DFT results

Formula  Symmetry  Case  Functional  Remark  Result
rhombohedral Ba6MoWO12  R-3  -  r2SCAN+rVV10  doubtful  orientationally averaged effective hole mass (harmonic average) 3.988 m_0
tetragonal Ir3PtAl4  P4/mmm  -  HSE06  -  density of states N(E) averaged over approximately E_F ± 0.4 eV 0.130 states/eV per atom
monoclinic MnCr3Co4Ge4  C2/m  -  PET-OMat-S (machine-learned potential)  -  Voigt–Reuss–Hill shear modulus 68.71 GPa; VRH Young's modulus 181.4 GPa; largest normal-mode wavenumber at the simulation cell's Brillouin-zone center 301.0 cm⁻¹; mixing energy relative to MnCoGe and CrCoGe in the P63/mmc structure 0.015 meV/atom; Poisson's ratio ν_H in the Hill approximation 0.320; speed of sound (longitudinal, polycrystalline) 5.581 km s⁻¹
HfPtCuIn  F-43m  (110) surface, 6.8 Å film  HSEsol+SOC  doubtful: it includes the strain energy of another functional's geometry  surface energy 1.8 J m-2
hexagonal Ti4Al3  P63/m  -  r2SCAN  -  density of states N(E) averaged over approximately E_F ± 0.4 eV 0.669 states/eV per atom
orthorhombic GaAl4N5(0 0 1)  Immm  thickness t = 14.4 Å  TASK  -  ionization potential 4.4 eV
AuCuIn  -  (001)-cut slab, around 14 Å in thickness, indices relative to the ordered structure's axes  HISS  -  calculated energy gap 0.0 eV
ScAlInTe4  Imma  -  r2SCAN  -  formation energy per atom -0.7 eV/atom